Formula & Case & Theory & Remark & Most stable charge state over the full Si bandgap [e] \\
\hline
P on Si's site with added H near the interface of HfO2/SiO2 on Si(001) & 2.1 Å deep in Si, interface 1, top SiO2/Si(001) interface & HSE06 & one site in one model; shallow levels aren't counted; includes a wider rearrangement of the stack & 0.00 \\